Formula & System & Functional & Remark & Isotropic ⁵⁷Fe hyperfine coupling a [MHz] & Axial ⁵⁷Fe hyperfine coupling b (A∥ = a + 2b) [MHz] \\
\hline
GaN (gallium nitride) & P substituting for N adjacent to Fe substituting for Ga (P$_{N}$–Fe$_{Ga}$), charge 0, spin 5/2, about C3v symmetry, nucleus: Fe with 3 N at 1.95 Å and 1 P at 2.25 Å, part of the defect and with the most spin & r2SCAN on HSE06 geometries & transition-metal guests' couplings missed their lab check; the orbital term is left out, and may be large & -8.53 & -0.43 \\